DFT results

orthorhombic Bi2GeO5(100) on orthorhombic MgGeN2(010) by r2SCAN+rVV10 => interface separation energy 2.59 J m⁻², shortest distance across the interface 1.84 Å, interface dipole Δ -1.17 eV
tetragonal LiOH(001) on cubic GaAs(100) by r2SCAN+rVV10 => interface separation energy 0.369 J m⁻², shortest distance across the interface 1.98 Å, interface dipole Δ -2.59 eV
hexagonal Zn(0001) on W(110) (Im-3m) by r2SCAN+rVV10 => interface separation energy 3.07 J m⁻², shortest distance across the interface 2.63 Å, interfacial contact potential -0.687 eV
tetragonal Cr5B3(101) on monoclinic Cu6Sn5(001) by r2SCAN+rVV10 => interface separation energy 3.17 J m⁻², shortest distance across the interface 2.03 Å, interfacial contact potential 0.521 eV
R-3m AgInO2(01-12) on I4/mmm CaO2(001) by r2SCAN+rVV10 => interface separation energy 1.08 J m⁻², shortest distance across the interface 2.29 Å, interface dipole Δ 0.974 eV
Pm-3m YPd3(110) on Pnma MoO3(100) by r2SCAN+rVV10 (remark: this method failed a lab check: work of separation) => interface separation energy 2.35 J m⁻²
Cmcm CaSO4(100) on P63/mmc MoTe2(0001) by r2SCAN+rVV10 => interface separation energy 0.296 J m⁻², shortest distance across the interface 3.36 Å, interface dipole Δ -0.0476 eV
F-43m InSb(110) on Pna21 CdP2(010) by r2SCAN+rVV10 => interface separation energy 0.444 J m⁻², shortest distance across the interface 2.64 Å, interface dipole Δ 0.153 eV